DFT results

With RPBE//rev-vdW-DF2, we obtain for the reaction Ni(EtCp)2* → Ni(EtCp)* + (EtCp)* on Ni/Si-terminated NiSi(111) precovered with 5.2 Cl per nm² (1.54 nm² surface supercell) (remark: the layer rearranges into a higher form than its reference, and a lower one may exist; the search may have missed a lower arrangement of the layer; a lower path may have been missed; any barrier to entering the layer is left out; DFT didn't follow the whole path; the saddle is mainly another motion than the bond's breaking) a transition-state level on the energy profile, with the gas-phase reactant as zero of 2.18 eV.

Calculations on an Ag dopant on a Si site (Ag(Si)) in hafnon (HfSiO4) with HSE06 yield a nearest-neighbour Ag–O distance, charge state +1 of 1.86 Å, a magnitude of the Ag displacement from its lattice site for defect charge +1 of 1.01 Å, a nearest-neighbour Ag–O distance, charge state -1 of 1.85 Å, a magnitude of the Ag displacement from its lattice site for defect charge -1 of 0.59 Å, a nearest-neighbour Ag–O distance, charge state -2 of 1.91 Å and a magnitude of the Ag displacement from its lattice site for defect charge -2 of 0.65 Å.

Calculations on the reaction Co(CH2CHCH2)(CO)3(g) + 3 H2O2(g) → Co(s) + 3 CO2(g) + 3 CO(g) + 11/2 H2(g) with RPBE//rev-vdW-DF2 (remark: this method missed its lab check, putting depositions too far uphill) yield an electronic energy of reaction of -5.88 eV, a reaction free energy ΔG(T = 200 °C, pi = 1 bar for each gas) of -11.47 eV, a reaction free energy ΔG(T = 300 °C, pi = 1 bar for each gas) of -12.38 eV and a reaction free energy ΔG(T = 400 °C, pi = 1 bar for each gas) of -13.30 eV.

With r²SCAN+rVV10, we obtain for SiH3(NMe2) adsorbed on AlN(10-10), with one F on each top Al and one H on each top N (intact molecule, surface coverage 1.08 nm^-2) (remark: not checked against measurements) an adsorbate binding energy Eb (more negative = stronger binding) of -0.53 eV.